Computed values

1. Ti6PdAu in Pm-3, Pt substituting for Pd, 1 in 4: TM density of states N(E) averaged over approximately E_F ± 0.4 eV 1.212 states/eV per atom
2. InTlF3 (1 0 0) in I4/mmm, 4.3 Å thick layer: DFT-PBEsol ionization potential (IP) 6.46 eV
3. Ta4CuGa in P4/mcc, neutral Ta-on-Cu antisite, 24-atom cell: DFT-PBEsol density of states N(E) averaged over approximately E_F ± 0.4 eV 0.675 states/eV per atom
4. Ag2HgSI2 in Cmc21, (100) surface, 13.6 Å film: hybrid DFT (HSE06) electron affinity 4.09 eV
5. FeZrHf2 in Cmc2_1: SevenNet-0 (machine-learned potential) G_VRH 12.92 GPa, Hill-averaged Young's modulus 37.14 GPa, frequency of the highest optical mode at Γ in the computed cell 191.3 cm^-1, ΔH_mix relative to Zr3Fe (Cmcm) and Hf3Fe (Cmcm) -1.179 meV/atom, ν (Hill average) 0.437, aggregate compressional wave velocity V_P 3.300 km/s
6. NiNb4As in P4/mcc, substitutional titanium on the niobium site, on 1 of 16 sublattice sites: hybrid DFT (HSE06) energy of substitution -0.26 eV
7. NiPd2SiGe3 in Cm: HSE12s density of states N(E) averaged over approximately E_F ± 0.4 eV 0.307 states/eV per atom
8. RuCaBa2Se6 in C2/m: hybrid DFT (HSE06) magnetic moment 0.00 μB/atom
9. Pd2Ta in I4/mmm: PET-MAD-S 1.6 (machine-learned potential) (remark: without LO-TO splitting) highest-frequency Γ mode without LO–TO splitting 218 cm^-1
10. SnMg2SiAs4 in I-4, substitutional calcium on the magnesium site (site 2 of 2), on 1 of 10 sublattice sites: mBEEF (remark: doubtful: it includes the strain energy of another functional's geometry) energy of substitution -0.44 eV
11. InGeGaTe3 in P3m1, (11-20) surface, 6.3 Å film: DFT (r2SCAN) electron affinity 4.37 eV
12. La3NTeSe (1 1 0) in P2_1/m, 11.4 Å thick layer: DFT (LDA) density of states N(E) averaged over approximately E_F ± 0.2 eV 0.555 states/eV per atom
13. Ga3In5N8 in Pm, neutral indium vacancy (site 2 of 5), 32 atoms/cell: DFT-PBEsol (remark: doubtful: the moment doesn't fit the electron count, so bands are partly filled on this k-mesh) M_tot per cell 2.895 μB, maximum spin magnetic moment on a single atom 0.579 μB
14. Ta3VTi2Ge3 in Amm2: DFT (r2SCAN) density of states N(E) averaged over approximately E_F ± 0.4 eV 0.754 states/eV per atom, ΔH_mix relative to TiTaGe (P-62m) and VTaGe (P-62m) 31.65 meV/atom
15. GaIrGe2 (1 1 0) in Cmcm, 3.6 Å thick layer: BLYP (remark: doubtful) density of states N(E) averaged over approximately E_F ± 0.2 eV 0.347 states/eV per atom
16. LaNiGe3 in I4mm: hybrid DFT (HSE06) density of states N(E) averaged over approximately E_F ± 0.4 eV 0.200 states/eV per atom
17. Tl3Lu5 in P6_3/mcm, neutral interstitial oxygen, 32 atoms/cell: hybrid DFT (HSE06) density of states N(E) averaged over approximately E_F ± 0.4 eV 0.590 states/eV per atom
18. VCoS3 (1 0 0) in P2_1/m, 17.5 Å thick layer: GAM (remark: doubtful: the average over energy may be far from the value at the Fermi level itself, and can even change the other way) density of states N(E) averaged over approximately E_F ± 0.2 eV 0.685 states/eV per atom
19. ZrHf3CN2 in R3m, substitutional oxygen on the nitrogen site (next to 6 Hf), on 1 of 8 sublattice sites: r²SCAN+rVV10 energy of substitution -1.36 eV
20. GaNiPtRh (1 1 0) in F-43m, 4.2 Å thick layer: hybrid DFT (HSE06) (remark: doubtful: it includes the strain energy of another functional's geometry) E_surf 1.43 J m⁻²
21. BaSr in I41/amd: WC volume per atom 51.5 A^3/atom
22. InNiRhZr in F-43m, substitutional cadmium on the indium site, on 1 of 8 sublattice sites: optB86b-vdW density of states N(E) averaged over approximately E_F ± 0.4 eV 0.786 states/eV per atom
23. Ni5Pd2 in R-3m: DFT (r2SCAN) (remark: doubtful: it includes the strain energy of another functional's geometry) E_form 0.08 eV per atom
24. SrTiSn3 in P63/mmc, (11-20) surface, 3.5 Å film: DFT (r2SCAN) average distance from each atom to its closest neighbor 3.076 Å, distance between the top and bottom atomic planes of the slab 3.060 Å, minimum interatomic distance 2.902 Å